According to MACE-MPA-0 (machine-learned potential), tetragonal silver copper titanium sulfide Ag2Cu2TiS4 (space group I-42m) has a lowest optical phonon at the zone centre (negative if imaginary) of 47.10 cm⁻¹.

At the SevenNet-0 (machine-learned potential) level, orthorhombic Nb2Sn intermetallic (space group Cmmm) (remark: without LO-TO splitting) shows a top optical phonon of 191 cm⁻¹.

According to PBEsol, tetragonal BiOTe (space group I4/mmm) (remark: without LO-TO splitting) has a top optical phonon of 352 cm⁻¹.

According to LDA, cubic titanium indium nitride Ti3InN (space group Pm-3m) (-1% biaxial strain in the (001) plane) has an energy relative to the unstrained cell of 0.354 meV/atom and a mean in-plane stress, positive in tension of -0.760 GPa.

At the PBEsol level, NiPdIn4 (space group P4/mmm) shows an energy of formation of -0.28 eV per atom.

According to r²SCAN, orthorhombic K2CuBi intermetallic (space group Cmcm) (remark: without LO-TO splitting) has a top optical phonon of 218 cm⁻¹.

Experimentally, CdTe (F-43m) has a bulk modulus of 42.1 GPa. At the PET-OMAD-S (machine-learned potential) level, cadmium telluride shows a bulk modulus of 41 GPa.

According to HSE06, tetragonal TaRh intermetallic (space group P4/mmm) has a density of states within about 0.2 eV of the Fermi level of 0.629 states/eV per atom and a mean Fermi velocity of 7.340 10⁵ m/s.